Formula & Symmetry & Method & Result \\
\hline
I2O4Pb3Te & Amm2, No. 38 & r2SCAN meta-GGA & stiffness matrix element C11 112 GPa; stiffness matrix element C12 28.0 GPa; stiffness matrix element C13 27.4 GPa; stiffness matrix element C22 102 GPa; stiffness matrix element C23 26.7 GPa; stiffness matrix element C33 48.0 GPa \\
CoFeAlO4 (cobalt iron aluminum oxide) & P41, No. 76 & r²SCAN+U & average QTAIM charge of Co 1.39 e; average QTAIM charge of Fe 1.93 e; average QTAIM charge of Al 2.56 e; average QTAIM charge of O -1.47 e \\
Ba2YCrO6 & Fm-3m & r²SCAN+U shifted to the HSE06 gap & direct contribution to the absorption coefficient at 589 nm 25 per μm; ideal solar cell efficiency for a 0.5 μm thick absorber with direct absorption only 25.9 % \\
SrNiRuSi2 (strontium nickel ruthenium silicide) & I-4m2, No. 119 & r2SCAN meta-GGA & average volume per atom 17.5 Å³/atom \\
CsRb2GaAs2 (cesium rubidium gallium arsenide) & Ibam, No. 72 & r²SCAN+rVV10 & magnitude of e²qQ/h at the Rb site 24.0 MHz; highest ν_NQR(Rb) 12.6 MHz; principal EFG component Vzz at the Ga site -1.34 ×10²¹ V/m²; ηQ(Ga) 0.55; magnitude of e²qQ/h at the Ga site 5.53 MHz; highest ν_NQR(Ga) 2.90 MHz \\
orthorhombic CrNdO3 & - & r²SCAN+U & bulk modulus B0 193 GPa \\
BaO6Se2Sr & R-3, No. 148 & r2SCAN meta-GGA & conduction-band effective mass 2.40 m₀ \\
C10H7N3 & P-1, No. 2 & r²SCAN+rVV10 & first-neighbor distance r(C–H) 1.08 Å; first-neighbor distance r(C–N) 1.16 Å \\
Sc-Co-Ga compound Sc4CoGa3 & P4/mmm, No. 123 & r2SCAN meta-GGA & rigidity modulus 50.3 GPa; Young's modulus (Y) 127 GPa; transverse contraction ratio 0.26; density ρ 5.18 g/cm3; bulk modulus of elasticity 87.9 GPa; A^U 1.6 \\
Sc-Ga-Al compound Sc2Ga2Al & P4/mbm, No. 127 & r2SCAN meta-GGA & rigidity modulus 64.1 GPa; Young's modulus (Y) 156 GPa; transverse contraction ratio 0.21; density ρ 4.57 g/cm3; bulk modulus of elasticity 90.5 GPa; A^U 0.27 \\
NaGd(SO4)2·H2O & P3221, No. 154 & r2SCAN meta-GGA & magnetisation μ0M 0.47 T \\
C28H16Br4N4 & P-1, No. 2 & r²SCAN+SOC & hole-band spin splitting 0.00 meV; spin-splitting parameter α of the valence band 0.00 eV Å; energy separation of the spin-split conduction bands 0.00 meV; spin-splitting parameter α of the conduction band 0.00 eV Å \\